- densified amorphous SiO2, one H2O molecule, at one cell's bottleneck, in a ring of 6 Si and 6 O atoms, centred 2.13 Å from the nearest atom of the undisturbed glass, closest contact H to O 1.92 Å: r²SCAN+rVV10 (remark: the glass is a bond-switching model) jump distance 3.1 Å, maximum displacement of any glass atom between the initial and final states of the hop 0.4 Å, diffusion barrier of that individual hop from its less stable site, with coarser settings 0.98 eV, migration energy Em for that individual jump from its deeper side, computed with coarser settings 1.10 eV
- porous OSG (SiCOH) with CH3/Si = 2/3 (Si27C18O45H54 cell), one triplet O2 molecule, single-cell bottleneck, center-to-nearest-atom distance 2.66 Å in the pristine glass, closest approach 2.69 Å between O and H: r²SCAN+rVV10 (remark: the glass is a bond-switching model; the search can miss sites where the gas takes an electron or reacts; the top is approximate, as no saddle converged) jump distance 4.3 Å, maximum displacement of any glass atom between the initial and final states of the hop 0.1 Å, diffusion barrier of that individual hop from its less stable site, with coarser settings 0.02 eV, migration energy Em for that individual jump from its deeper side, computed with coarser settings 0.07 eV